Computed values

Crystal; Space group; Case; Functional; Remark; Result
Rh; Fm-3m; Ti randomly substituted for Rh, 12.0 for every 100 atomic sites of the perfect crystal; DFT (PBEsol); -; "shortest distance from Ti to the nearest Ti 2.74 Å; shortest distance from Ti to the nearest Rh 2.51 Å; shortest distance from Rh to the nearest Rh 2.59 Å"
amorphous Ru65Ti35; -; melt-quenched; DFT (PBEsol); "one sample is partly crystalline; a learned potential made the glass"; "shortest distance from Ti to the nearest Ti 2.57 Å; shortest distance from Ti to the nearest Ru 2.30 Å; shortest distance from Ru to the nearest Ru 2.37 Å"